DFT results

Compound & Case & Functional & Remark & Result \\
\hline
bulk ZnO (P63mc) in which germanium occupies 6.25% of the zinc positions (impurity density 2.6×10²¹ cm⁻³) & periodic array of neutral dopants, at the undoped r2SCAN lattice, no spin-orbit coupling & HSE06 on r2SCAN geometries & not checked against measurements & shift of the lowest VBM sublevel (doped − undoped) -0.490 eV; spectral weight of the lowest sublevel of the split valence band edge 9 %; doping-induced shift of the second-lowest sublevel of the split valence band edge 0.144 eV; share of the valence-band-edge spectral weight in the second-lowest split level 62 % \\
4H-SiC (P63mc) at a substitutional Al doping level of 3.8×10²⁰/cm³ (0.781% of Si lattice sites) & periodic array of neutral dopants, site beside 4 C (hexagonal), at the undoped r2SCAN lattice, site symmetry 3m, no spin-orbit coupling & TASK on r2SCAN geometries & not checked against measurements; another form is close in energy, and other methods may prefer it & shift of the lowest VBM sublevel (doped − undoped) -0.166 eV; spectral weight of the lowest sublevel of the split valence band edge 15 %; doping-induced shift of the second-lowest sublevel of the split valence band edge 0.058 eV; share of the valence-band-edge spectral weight in the second-lowest split level 84 % \\
3C-SiC (F-43m) with Ga on 1.56% of the Si sites (7.6×10²⁰ cm⁻³) & periodic array of neutral dopants, at the undoped r2SCAN lattice, no spin-orbit coupling & HSE06 on r2SCAN geometries & not checked against measurements; its carriers are neither clearly free nor bound; the valence band edge is ill-defined & shift of the lowest VBM sublevel (doped − undoped) -0.302 eV; spectral weight of the lowest sublevel of the split valence band edge 18 %; doping-induced shift of the second-lowest sublevel of the split valence band edge 0.139 eV; share of the valence-band-edge spectral weight in the second-lowest split level 80 % \\
4H-SiC (space group P6₃mc) in which Ge replaces 2.78% of the C atoms (1.3×10²¹ cm⁻³) & periodic array of neutral dopants, site beside 4 Si (quasi-cubic), at the undoped r2SCAN lattice, site symmetry 3m, no spin-orbit coupling & r2SCAN meta-GGA & not checked against measurements; another form is close in energy, and other methods may prefer it; the valence band edge is ill-defined & shift of the lowest VBM sublevel (doped − undoped) -0.236 eV; spectral weight of the lowest sublevel of the split valence band edge 64 %; doping-induced shift of the second-lowest sublevel of the split valence band edge 0.683 eV; share of the valence-band-edge spectral weight in the second-lowest split level 32 % \\
P6_3mc GaN with a substitutional Cd_Ga concentration of 6.1×10²⁰ cm⁻³ (1.39% of Ga sites) & periodic array of neutral dopants, at the undoped r2SCAN lattice, no spin-orbit coupling & LAK on r2SCAN geometries & not checked against measurements; its carriers are neither clearly free nor bound; the valence band edge is ill-defined & energy shift on doping of the lowest component of the split valence band maximum in the minority-spin channel -0.128 eV; minority-spin spectral weight of the lowest VBM sublevel 35 %; energy shift on doping of the second-lowest component of the split valence band maximum in the minority-spin channel 0.152 eV; spectral weight of the second-lowest VBM-derived level (minority spin) 60 % \\
InP (F-43m) with Si on 1.56% of the P sites (3.1×10²⁰ cm⁻³) & periodic array of neutral dopants, at the undoped r2SCAN+rVV10 lattice, no spin-orbit coupling & TASK on r2SCAN geometries & not checked against measurements & shift of the lowest VBM sublevel (doped − undoped) -0.293 eV; spectral weight of the lowest sublevel of the split valence band edge 17 %; doping-induced shift of the second-lowest sublevel of the split valence band edge 0.114 eV; share of the valence-band-edge spectral weight in the second-lowest split level 82 % \\
SiGe (F-43m) at a substitutional In doping level of 3.7×10²⁰ cm⁻³ (Si-site dopant fraction x = 1.56%) & ordered alloy, periodic array of neutral dopants, at the undoped r2SCAN lattice, no spin-orbit coupling & TASK on r2SCAN geometries & not checked against measurements & shift of the lowest VBM sublevel (doped − undoped) -0.528 eV; spectral weight of the lowest sublevel of the split valence band edge 11 %; doping-induced shift of the second-lowest sublevel of the split valence band edge 0.118 eV; share of the valence-band-edge spectral weight in the second-lowest split level 88 % \\
R3m InGaZnO4 with 25% of the Zn atoms replaced by Si (3.1×10²¹ cm⁻³) & crystal with Ga and Zn in separate layers, periodic array of neutral dopants, at the undoped r2SCAN lattice, no spin-orbit coupling & TASK on r2SCAN geometries & not checked against measurements; the valence band edge is ill-defined & shift of the lowest VBM sublevel (doped − undoped) -1.251 eV; spectral weight of the lowest sublevel of the split valence band edge 18 %; doping-induced shift of the second-lowest sublevel of the split valence band edge -0.443 eV; share of the valence-band-edge spectral weight in the second-lowest split level 28 % \\
zinc-blende SiC (3C, F-43m) with 3.12% Al substitution on the C sublattice (1.5×10²¹ dopants/cm³) & periodic array of neutral dopants, at the undoped r2SCAN lattice, no spin-orbit coupling & TASK on r2SCAN geometries & not checked against measurements; the valence band edge is ill-defined & energy shift on doping of the lowest component of the split valence band maximum in the majority-spin channel -0.308 eV; spectral weight of the lowest level of the split valence band edge (majority spin) 74 %; energy of the second-lowest majority-spin VBM-derived level relative to the undoped VBM 1.272 eV; host VBM character of the second-lowest VBM-derived majority-spin level 22 % \\
InP (F-43m) at a substitutional Si doping level of 7.3×10²⁰ cm⁻³ (P-site dopant fraction x = 3.7%) & periodic array of neutral dopants, at the undoped r2SCAN+rVV10 lattice, no spin-orbit coupling & r2SCAN meta-GGA & not checked against measurements & shift of the lowest VBM sublevel (doped − undoped) -0.379 eV; spectral weight of the lowest sublevel of the split valence band edge 18 %; doping-induced shift of the second-lowest sublevel of the split valence band edge 0.195 eV; share of the valence-band-edge spectral weight in the second-lowest split level 81 % \\
bulk ZnO (P63mc) in which sulfur occupies 6.25% of the oxygen positions (impurity density 2.6×10²¹ cm⁻³) & periodic array of neutral dopants, at the undoped r2SCAN lattice, no spin-orbit coupling & r2SCAN meta-GGA & not checked against measurements & shift of the lowest VBM sublevel (doped − undoped) -0.149 eV; spectral weight of the lowest sublevel of the split valence band edge 36 %; doping-induced shift of the second-lowest sublevel of the split valence band edge 0.333 eV; share of the valence-band-edge spectral weight in the second-lowest split level 53 % \\
Si (Fd-3m) with Ga on 1.85% of the Si sites (9.2×10²⁰ cm⁻³) & periodic array of neutral dopants, at the undoped r2SCAN lattice, no spin-orbit coupling & r2SCAN meta-GGA & not checked against measurements & shift of the lowest VBM sublevel (doped − undoped) -0.608 eV; spectral weight of the lowest sublevel of the split valence band edge 9 %; doping-induced shift of the second-lowest sublevel of the split valence band edge 0.172 eV; share of the valence-band-edge spectral weight in the second-lowest split level 90 % \\
N-doped Si (Fd-3m, 3.9×10²⁰ cm⁻³, 0.781 at.% substitutional N) & periodic array of neutral dopants, at the undoped r2SCAN lattice, site symmetry 3m, no spin-orbit coupling & TASK on r2SCAN geometries & not checked against measurements; another form is close in energy, and other methods may prefer it & energy shift on doping of the lowest component of the split valence band maximum in the majority-spin channel -0.037 eV; spectral weight of the lowest level of the split valence band edge (majority spin) 63 %; energy of the second-lowest majority-spin VBM-derived level relative to the undoped VBM 0.054 eV; host VBM character of the second-lowest VBM-derived majority-spin level 30 % \\
GaN (P63mc) with Si on 6.25% of the Ga sites (2.7×10²¹ cm⁻³) & periodic array of neutral dopants, at the undoped r2SCAN lattice, no spin-orbit coupling & r2SCAN meta-GGA & not checked against measurements & shift of the lowest VBM sublevel (doped − undoped) -0.735 eV; spectral weight of the lowest sublevel of the split valence band edge 7 %; doping-induced shift of the second-lowest sublevel of the split valence band edge -0.077 eV; share of the valence-band-edge spectral weight in the second-lowest split level 83 % \\
4H-SiC (P63mc) with Sn on 0.781% of the C sites (3.8×10²⁰ cm⁻³) & periodic array of neutral dopants, site beside 4 Si (hexagonal), at the undoped r2SCAN lattice, site symmetry 3m, no spin-orbit coupling & TASK on r2SCAN geometries & not checked against measurements; another form is close in energy, and other methods may prefer it & shift of the lowest VBM sublevel (doped − undoped) -0.058 eV; spectral weight of the lowest sublevel of the split valence band edge 86 %; doping-induced shift of the second-lowest sublevel of the split valence band edge 1.047 eV; share of the valence-band-edge spectral weight in the second-lowest split level 8 % \\
Si3Ge (space group P-4m2) with 12.5% of the Ge atoms replaced by In (1.5×10²¹ cm⁻³) & ordered alloy, periodic array of neutral dopants, at the undoped r2SCAN lattice, no spin-orbit coupling & LAK on r2SCAN geometries & not checked against measurements & shift of the lowest VBM sublevel (doped − undoped) -0.819 eV; spectral weight of the lowest sublevel of the split valence band edge 14 %; doping-induced shift of the second-lowest sublevel of the split valence band edge 0.312 eV; share of the valence-band-edge spectral weight in the second-lowest split level 84 % \\
P6_3mc GaN with a substitutional Te_N concentration of 9.2×10²⁰ cm⁻³ (2.08% of N sites) & periodic array of neutral dopants, at the undoped r2SCAN lattice, no spin-orbit coupling & r2SCAN meta-GGA & not checked against measurements & shift of the lowest VBM sublevel (doped − undoped) -0.354 eV; spectral weight of the lowest sublevel of the split valence band edge 13 %; doping-induced shift of the second-lowest sublevel of the split valence band edge 0.087 eV; share of the valence-band-edge spectral weight in the second-lowest split level 81 % \\
4H-SiC (space group P6₃mc) in which Te replaces 2.78% of the C atoms (1.3×10²¹ cm⁻³) & periodic array of neutral dopants, site beside 4 Si (hexagonal), at the undoped r2SCAN lattice, site symmetry m, no spin-orbit coupling & LAK on r2SCAN geometries & not checked against measurements; another form is close in energy, and other methods may prefer it; the valence band edge is ill-defined & shift of the lowest VBM sublevel (doped − undoped) -0.389 eV; spectral weight of the lowest sublevel of the split valence band edge 15 %; doping-induced shift of the second-lowest sublevel of the split valence band edge -0.304 eV; share of the valence-band-edge spectral weight in the second-lowest split level 28 %; shift on doping of the third-lowest level into which the valence band edge splits 0.222 eV; spectral weight of the third-lowest level into which the valence band edge splits 33 % \\
2H-MoTe2:As (P63/mmc, [As] = 5.4×10²⁰ cm⁻³, 2.08% of Te sites) & bulk layered crystal, periodic array of neutral dopants, at the undoped r2SCAN+rVV10 lattice, no spin-orbit coupling & LAK on r2SCAN+rVV10 geometries & not checked against measurements & energy shift on doping of the lowest component of the split valence band maximum in the minority-spin channel -0.300 eV; minority-spin spectral weight of the lowest VBM sublevel 22 %; energy shift on doping of the second-lowest component of the split valence band maximum in the minority-spin channel 0.176 eV; spectral weight of the second-lowest VBM-derived level (minority spin) 77 % \\
SiGe (F-43m) with a substitutional indium concentration of 1.5×10²¹ cm⁻³ (6.25% of the silicon sublattice) & ordered alloy, periodic array of neutral dopants, at the undoped r2SCAN lattice, no spin-orbit coupling & HSE06 on r2SCAN geometries & not checked against measurements & shift of the lowest VBM sublevel (doped − undoped) -0.980 eV; spectral weight of the lowest sublevel of the split valence band edge 10 %; doping-induced shift of the second-lowest sublevel of the split valence band edge 0.275 eV; share of the valence-band-edge spectral weight in the second-lowest split level 87 % \\
3C-SiC (F-43m) with In on 3.7% of the Si sites (1.8×10²¹ cm⁻³) & periodic array of neutral dopants, at the undoped r2SCAN lattice, no spin-orbit coupling & r2SCAN meta-GGA & not checked against measurements; its carriers are neither clearly free nor bound; the valence band edge is ill-defined & energy shift on doping of the lowest component of the split valence band maximum in the minority-spin channel -0.276 eV; minority-spin spectral weight of the lowest VBM sublevel 53 %; energy shift on doping of the second-lowest component of the split valence band maximum in the minority-spin channel 0.469 eV; spectral weight of the second-lowest VBM-derived level (minority spin) 42 % \\
4H-SiC (space group P6₃mc) in which In replaces 2.08% of the C atoms (1.0×10²¹ cm⁻³) & periodic array of neutral dopants, site beside 4 Si (hexagonal), at the undoped r2SCAN lattice, site symmetry 3m, no spin-orbit coupling & HSE06 on r2SCAN geometries & not checked against measurements; another form is close in energy, and other methods may prefer it & energy shift on doping of the lowest component of the split valence band maximum in the majority-spin channel -0.192 eV; spectral weight of the lowest level of the split valence band edge (majority spin) 78 %; energy of the second-lowest majority-spin VBM-derived level relative to the undoped VBM 1.296 eV; host VBM character of the second-lowest VBM-derived majority-spin level 15 % \\
InAs (F-43m) with Ge on 1.56% of the As sites (2.8×10²⁰ cm⁻³) & periodic array of neutral dopants, at the undoped r2SCAN+rVV10 lattice, no spin-orbit coupling & TASK on r2SCAN geometries & not checked against measurements & shift of the lowest VBM sublevel (doped − undoped) -0.343 eV; spectral weight of the lowest sublevel of the split valence band edge 10 %; doping-induced shift of the second-lowest sublevel of the split valence band edge 0.082 eV; share of the valence-band-edge spectral weight in the second-lowest split level 90 % \\
P6_3mc GaN with a substitutional Si_N concentration of 9.2×10²⁰ cm⁻³ (2.08% of N sites) & periodic array of neutral dopants, at the undoped r2SCAN lattice, no spin-orbit coupling & LAK on r2SCAN geometries & not checked against measurements; the valence band edge is ill-defined & energy shift on doping of the lowest component of the split valence band maximum in the majority-spin channel -0.148 eV; spectral weight of the lowest level of the split valence band edge (majority spin) 68 %; energy of the second-lowest majority-spin VBM-derived level relative to the undoped VBM 0.639 eV; host VBM character of the second-lowest VBM-derived majority-spin level 26 % \\
SiGe (F-43m) at a substitutional N doping level of 7.3×10²⁰ cm⁻³ (Ge-site dopant fraction x = 3.12%) & ordered alloy, periodic array of neutral dopants, at the undoped r2SCAN lattice, site symmetry 3m, no spin-orbit coupling & LAK on r2SCAN geometries & not checked against measurements & energy shift on doping of the lowest component of the split valence band maximum in the minority-spin channel -0.071 eV; minority-spin spectral weight of the lowest VBM sublevel 60 %; energy shift on doping of the second-lowest component of the split valence band maximum in the minority-spin channel -0.002 eV; spectral weight of the second-lowest VBM-derived level (minority spin) 29 % \\
2H-MoSe2:P (P63/mmc, [P] = 6.7×10²⁰ cm⁻³, 2.08% of Se sites) & bulk layered crystal, periodic array of neutral dopants, at the undoped r2SCAN+rVV10 lattice, no spin-orbit coupling & TASK on r2SCAN+rVV10 geometries & not checked against measurements & shift of the lowest VBM sublevel (doped − undoped) -0.494 eV; spectral weight of the lowest sublevel of the split valence band edge 13 %; doping-induced shift of the second-lowest sublevel of the split valence band edge 0.135 eV; share of the valence-band-edge spectral weight in the second-lowest split level 86 % \\
monoclinic β polymorph of Ga2O3 (C2/m) with Ga-site La doping (site fraction 4.17%, dopant density 1.6×10²¹/cm³) & periodic array of neutral dopants, site beside 6 O, at the undoped r2SCAN lattice, site symmetry m, no spin-orbit coupling & TASK on r2SCAN geometries & not checked against measurements & shift of the lowest VBM sublevel (doped − undoped) -0.067 eV; spectral weight of the lowest sublevel of the split valence band edge 8 %; doping-induced shift of the second-lowest sublevel of the split valence band edge 0.004 eV; share of the valence-band-edge spectral weight in the second-lowest split level 74 % \\
2H-MoS2 (P63/mmc) with As on 6.25% of the S sites (2.3×10²¹ cm⁻³) & bulk layered crystal, periodic array of neutral dopants, at the undoped r2SCAN+rVV10 lattice, no spin-orbit coupling & HSE06 on r2SCAN+rVV10 geometries & not checked against measurements & shift of the lowest VBM sublevel (doped − undoped) -0.668 eV; spectral weight of the lowest sublevel of the split valence band edge 7 %; doping-induced shift of the second-lowest sublevel of the split valence band edge 0.328 eV; share of the valence-band-edge spectral weight in the second-lowest split level 89 % \\
3C-SiC (F-43m) with Sn on 6.25% of the C sites (3.0×10²¹ cm⁻³) & periodic array of neutral dopants, at the undoped r2SCAN lattice, no spin-orbit coupling & TASK on r2SCAN geometries & not checked against measurements; the doped cell is a semimetal; the valence band edge is ill-defined & shift of the lowest VBM sublevel (doped − undoped) -0.643 eV; spectral weight of the lowest sublevel of the split valence band edge 57 %; doping-induced shift of the second-lowest sublevel of the split valence band edge 1.308 eV; share of the valence-band-edge spectral weight in the second-lowest split level 36 % \\
InAs (F-43m) with a substitutional germanium concentration of 1.1×10²¹ cm⁻³ (6.25% of the arsenic sublattice) & periodic array of neutral dopants, at the undoped r2SCAN+rVV10 lattice, no spin-orbit coupling & TASK on r2SCAN geometries & not checked against measurements & shift of the lowest VBM sublevel (doped − undoped) -0.709 eV; spectral weight of the lowest sublevel of the split valence band edge 7 %; doping-induced shift of the second-lowest sublevel of the split valence band edge 0.205 eV; share of the valence-band-edge spectral weight in the second-lowest split level 92 % \\
InP (F-43m) with C on 3.12% of the In sites (6.1×10²⁰ cm⁻³) & periodic array of neutral dopants, at the undoped r2SCAN+rVV10 lattice, site symmetry 3m, no spin-orbit coupling & TASK on r2SCAN geometries & not checked against measurements; another form is close in energy, and other methods may prefer it & energy shift on doping of the lowest component of the split valence band maximum in the majority-spin channel -0.099 eV; spectral weight of the lowest level of the split valence band edge (majority spin) 10 %; energy of the second-lowest majority-spin VBM-derived level relative to the undoped VBM -0.027 eV; host VBM character of the second-lowest VBM-derived majority-spin level 60 %; shift on doping of the third-lowest level into which the valence band edge splits (majority spin) 0.466 eV; spectral weight of the third-lowest level into which the valence band edge splits (majority spin) 18 % \\
SnO2 (P42/mnm) with Si on 3.12% of the Sn sites (8.6×10²⁰ cm⁻³) & periodic array of neutral dopants, at the undoped r2SCAN lattice, no spin-orbit coupling & r2SCAN meta-GGA & not checked against measurements & shift of the lowest VBM sublevel (doped − undoped) -0.192 eV; spectral weight of the lowest sublevel of the split valence band edge 16 %; doping-induced shift of the second-lowest sublevel of the split valence band edge 0.121 eV; share of the valence-band-edge spectral weight in the second-lowest split level 82 % \\